Computed values

We ran DFT-PBEsol on the ZrNbGa (100) surface in P4/nmm (3.8 Å film) and found that its density of states within about 0.2 eV of the Fermi level is 1.289 states/eV per atom.
We ran DFT-PBEsol on the Heusler TiFe<sub>2</sub>Al (110) surface (6.1 Å film) and found that its density of states within about 0.2 eV of the Fermi level is 1.128 states/eV per atom, its spin polarisation near the Fermi level is -34.52 % and its largest spin moment on one atom is 1.467 μB.
We ran DFT-PBEsol on the TiPt<sub>7</sub> (100) surface in I4/mmm (5.8 Å film) and found that its density of states within about 0.2 eV of the Fermi level is 1.055 states/eV per atom.
When the Ti<sub>4</sub>Mo<sub>3</sub> (110) surface in C2/m (8.0 Å film) is calculated with MS-PBEl, the density of states within about 0.2 eV of the Fermi level is 1.206 states/eV per atom.
We ran DFT-HSE06 on the YIrSi<sub>3</sub> (100) surface in I4mm (6.2 Å film) and found that its density of states within about 0.2 eV of the Fermi level is 0.263 states/eV per atom.
We ran DFT-r2SCAN on the La<sub>3</sub>In<sub>2</sub>Ge (10-10) surface in P-3m1 (18.6 Å film) and found that its density of states within about 0.2 eV of the Fermi level is 0.752 states/eV per atom.
We ran DFT-HSE06 on the (311) surface of Y3Al in Pm-3m (8.5 Å film) and found that its density of states within about 0.2 eV of the Fermi level is 0.947 states/eV per atom.
We ran DFT-HSE06 on the Mg<sub>2</sub>IrZn<sub>2</sub> (001) surface in C2/c (6.6 Å film) (remark: doubtful) and found that its density of states within about 0.2 eV of the Fermi level is 0.156 states/eV per atom.
We ran DFT (LDA) on the (100) surface of NpAsS in P4/nmm (9.5 Å film) and found that its density of states within about 0.2 eV of the Fermi level is 2.122 states/eV per atom, its spin polarisation near the Fermi level is 92.40 % and its largest spin moment on one atom is 3.250 μB.
We ran r²SCAN+D3(BJ)+SOC on the Sc<sub>2</sub>PAs (11-20) surface in R-3m (7.5 Å film) and found that its density of states within about 0.2 eV of the Fermi level is 0.110 states/eV per atom.
When KTiS2 in R3m is calculated with r²SCAN+D3(BJ), the density of states within about 0.2 eV of the Fermi level is 0.705 states/eV per atom and the mean Fermi velocity is 2.796 10⁵ m/s.
When a freestanding sheet of Mn<sub>2</sub>Ga<sub>2</sub>Se<sub>5</sub> in P-3m1 (1 layer) is calculated with rVV10 (remark: not the ground state), the density of states within about 0.2 eV of the Fermi level is 0.280 states/eV per atom and the largest spin moment on one atom is 4.260 μB.
We ran DFT-HSE06 on Co<sub>3</sub>Zn in R-3m and found that its density of states within about 0.2 eV of the Fermi level is 0.364 states/eV per atom, its spin polarisation near the Fermi level is -41.76 % and its largest spin moment on one atom is 2.016 μB.
When a thin (101)-oriented layer of Hf<sub>2</sub>Ni<sub>2</sub>Ga (about 12 Å thick (on the ordered crystal's own axes)) is calculated with DFT-r2SCAN, the density of states within about 0.2 eV of the Fermi level is 0.693 states/eV per atom.
We ran DFT-HSE06 on the Ta<sub>4</sub>CoSi (100) surface in I422 (12.2 Å film) and found that its density of states within about 0.2 eV of the Fermi level is 0.504 states/eV per atom.
When the Ag<sub>5</sub>Al<sub>2</sub> (10-11) surface in R-3m (10.0 Å film) is calculated with DFT-PBEsol (remark: doubtful: the cells may differ in a second way, such as a distortion that only some of them made, so their differences needn't come from the stated change), the density of states within about 0.2 eV of the Fermi level is 0.326 states/eV per atom.